Calculated properties

- otherwise H-covered Si(001)-2×1, band of the Si-B stretch of BH2 bonded to Ge and Si (mixed with the skeletal bend at Ge bonded to B and two Si; motion of the slab's own bonds; one mode per cell) at the reacting site after the step BH3(g) → BH2* + H* (at the two atoms of one dimer (bare Si and bare Ge)), 2.4 nm² cell: r2SCAN+rVV10 (remark: the product may have lower forms) harmonic vibrational wavenumber ν̃ 487 cm-1, harmonic band position after H → D exchange 463 cm-1